Calculated properties

TS1 of GeH(OH)2-SiH3 + H2O (Ge–Si scission, H3PO4-assisted, aqueous, SiGe cluster model) (3 further explicit waters, etchant at 1 mol/L, direct path with no adduct; at this point: Ge-O forms, Ge-Si breaks and H transfer) was studied in B3LYP-D4/C-PCM, where its r(Ge–Si_leaving) equals 3.381 Å, its imaginary-mode frequency ν_i (magnitude) equals 103 cm^-1, its length of the forming Ge–O bond equals 1.814 Å and its bond angle between the attacking and departing groups equals 165 deg.